Q: What does r2SCAN+rVV10 give for the band of the Si-O stretch of OH bonded to Si (mixed with the motion of the slab's own bonds; bend of OH bonded to Si; 2 modes per cell) at the reacting site before the step O-SiMe3* + InMe3 → O-InMe2* + SiMe4 (earlier: SiMe3(NMe2) binds at O-H and loses NMe2 as HNMe2) on α-cristobalite SiO$_{2}$(101) with a single-silanol density of 4.9 nm⁻² (1.6 nm² cell)?
A: The mean length of the stretching bonds is 1.624 Å, the Cartesian force constant between the bond's two atoms (along the bond) is 27.3 eV/Å² and the share of the named motion in the band is 58 %.